Calculated properties

| Crystal | Symmetry | Method | Remark | Result |
|---|---|---|---|---|
| SmTiGe | P4/nmm | r²SCAN | - | elastic constant (C11) 143 GPa; elastic constant (C12) 75.2 GPa; elastic constant (C13) 44.0 GPa; elastic constant (C33) 151 GPa; elastic constant (C44) 53.9 GPa; elastic constant (C66) 85.7 GPa |
| Li2Fe(SO4)2 | P21/c | r2SCAN+U | - | elastic constant (C11) 94.2 GPa; elastic constant (C12) 42.4 GPa; elastic constant (C13) 25.8 GPa; elastic constant (C22) 91.9 GPa; elastic constant (C23) 30.6 GPa; elastic constant (C33) 67.9 GPa |
| GaMgTe₃ | #11 | r2SCAN+rVV10 | - | elastic constant (C44) 11.2 GPa; elastic constant (C55) 11.4 GPa; elastic constant (C66) 10.5 GPa; elastic constant (C15) 1.1 GPa; elastic constant (C25) 1.1 GPa; elastic constant (C35) -1.1 GPa |
| BaCaNi | #11 | r2SCAN+rVV10 | elastically unstable | elastic constant (C44) -0.9 GPa; elastic constant (C55) 11.0 GPa; elastic constant (C66) 17.9 GPa; elastic constant (C15) -2.0 GPa; elastic constant (C25) 1.9 GPa; elastic constant (C35) -1.0 GPa |
| O₉S₂W | #14 | r2SCAN+rVV10 | - | elastic constant (C46) -0.9 GPa |
| nickel gallate | #160 | r2SCAN+U | - | elastic constant (C11) 339 GPa; elastic constant (C12) 140 GPa; elastic constant (C13) 126 GPa; elastic constant (C33) 344 GPa; elastic constant (C44) 43.7 GPa; elastic constant (C14) 18.7 GPa |
| AuCa₄Rh | #15 | r²SCAN | - | elastic constant (C44) 15.2 GPa; elastic constant (C55) 16.7 GPa; elastic constant (C66) 7.3 GPa; elastic constant (C15) 6.4 GPa; elastic constant (C25) 3.8 GPa; elastic constant (C35) -0.9 GPa |
| AgBa₈Mg₂ | #12 | r²SCAN | - | elastic constant (C46) 0.9 GPa |
| BGGSe | #1 | r2SCAN+rVV10 | - | elastic constant (C44) 19.0 GPa; elastic constant (C55) 9.4 GPa; elastic constant (C66) 16.6 GPa; elastic constant (C14) 4.9 GPa; elastic constant (C15) -1.7 GPa; elastic constant (C16) 6.0 GPa |
| Sr3InRhO6 | R-3c | r²SCAN | - | elastic constant (C11) 199 GPa; elastic constant (C12) 77.2 GPa; elastic constant (C13) 70.4 GPa; elastic constant (C33) 258 GPa; elastic constant (C44) 61.2 GPa; elastic constant (C14) 10.6 GPa |
| In₄SrZn | #63 | r²SCAN | - | elastic constant (C44) 6.1 GPa; elastic constant (C55) 28.4 GPa; elastic constant (C66) 15.0 GPa |
| Rh₃Ti | #221 | r²SCAN | - | elastic constant (C11) 380 GPa; elastic constant (C12) 189 GPa; elastic constant (C44) 180 GPa |